Calculated properties

Task: estimate the transition-state theory on r²SCAN+rVV10 result for a single Cu adatom on two layers of pseudomorphic Cu on Ir(111) (remark: not checked against measurements; the added element's arrangement is assumed; only a scale, as the barrier is under 3 kT).
Answer: site-to-site jump frequency per path along the easiest direction at 25 °C 4.1e+11 s⁻¹, site-to-site jump frequency per path along the easiest direction at 100 °C 5.7e+11 s⁻¹, site-to-site jump frequency per path along the easiest direction at 250 °C 8.5e+11 s⁻¹ and site-to-site jump frequency per path along the easiest direction at 400 °C 1.1e+12 s⁻¹

Task: estimate the transition-state theory on r²SCAN+rVV10 result for a lone Cu adatom on the Ni-alloyed Ru(0001) surface, with Ni in 25% of top-layer sites (remark: not checked against measurements; the program warned about an electronic state; the added element's arrangement is assumed).
Answer: site-to-site jump frequency per path along the easiest direction at 25 °C 4.7e+09 s⁻¹, site-to-site jump frequency per path along the easiest direction at 100 °C 1.6e+10 s⁻¹ and site-to-site jump frequency per path along the easiest direction at 250 °C 6.5e+10 s⁻¹

Task: estimate the transition-state theory on PBEsol with r²SCAN+rVV10's prefactor result for a single Cu adatom on a 1-ML pseudomorphic Cu film on W(110) (remark: not checked against measurements; the added element's arrangement is assumed).
Answer: site-to-site jump frequency per path along the easiest direction at 25 °C 3.2e+07 s⁻¹, site-to-site jump frequency per path along the easiest direction at 100 °C 3e+08 s⁻¹, site-to-site jump frequency per path along the easiest direction at 250 °C 3.8e+09 s⁻¹ and site-to-site jump frequency per path along the easiest direction at 400 °C 1.6e+10 s⁻¹

Q: What does transition-state theory on PBEsol give for a single Mo adatom on one layer of pseudomorphic Co on Rh(111) (remark: not checked against measurements; the adatom is metastable, as it's lower once it enters or rearranges the surface; it's partly embedded in the top layer; the added element's arrangement is assumed)?
A: The site-to-site jump frequency per path along the easiest direction at 25 °C is 50 s⁻¹, the site-to-site jump frequency per path along the easiest direction at 100 °C is 7600 s⁻¹, the site-to-site jump frequency per path along the easiest direction at 250 °C is 2.3e+06 s⁻¹ and the site-to-site jump frequency per path along the easiest direction at 400 °C is 5.4e+07 s⁻¹.

Q: What does transition-state theory on r²SCAN+rVV10 give for In_1 on Cu(111) (remark: this method missed its lab check on barriers; only a scale, as the barrier is under 3 kT)?
A: The site-to-site jump frequency per path along the easiest direction at 25 °C is 2.4e+11 s⁻¹, the site-to-site jump frequency per path along the easiest direction at 100 °C is 3.1e+11 s⁻¹, the site-to-site jump frequency per path along the easiest direction at 250 °C is 4.1e+11 s⁻¹ and the site-to-site jump frequency per path along the easiest direction at 400 °C is 4.8e+11 s⁻¹.

Q: What does transition-state theory on RPBE with r²SCAN+rVV10's prefactor give for a single Cu adatom on one layer of pseudomorphic Pd on Mo(110) (remark: not checked against measurements; the added element's arrangement is assumed)?
A: The site-to-site jump frequency per path along the easiest direction at 25 °C is 2.9e+08 s⁻¹, the site-to-site jump frequency per path along the easiest direction at 100 °C is 1.8e+09 s⁻¹, the site-to-site jump frequency per path along the easiest direction at 250 °C is 1.4e+10 s⁻¹ and the site-to-site jump frequency per path along the easiest direction at 400 °C is 4.3e+10 s⁻¹.

Task: estimate the transition-state theory on RPBE with r²SCAN+rVV10's prefactor result for a lone Cu adatom on the Si-alloyed Ta(110) surface, with Si in 25% of top-layer sites (remark: not checked against measurements; the added element's arrangement is assumed).
Answer: site-to-site jump frequency per path along the easiest direction at 25 °C 16000 s⁻¹, site-to-site jump frequency per path along the easiest direction at 100 °C 770000 s⁻¹, site-to-site jump frequency per path along the easiest direction at 250 °C 6.5e+07 s⁻¹ and site-to-site jump frequency per path along the easiest direction at 400 °C 7.6e+08 s⁻¹

Q: What does transition-state theory on RPBE give for a lone Mo adatom on the Ru-alloyed Co(0001) surface, with Ru in 25% of top-layer sites (remark: not checked against measurements; the added element's arrangement is assumed)?
A: The site-to-site jump frequency per path along the easiest direction at 25 °C is 4.5e+06 s⁻¹, the site-to-site jump frequency per path along the easiest direction at 100 °C is 6.6e+07 s⁻¹, the site-to-site jump frequency per path along the easiest direction at 250 °C is 1.4e+09 s⁻¹ and the site-to-site jump frequency per path along the easiest direction at 400 °C is 7.7e+09 s⁻¹.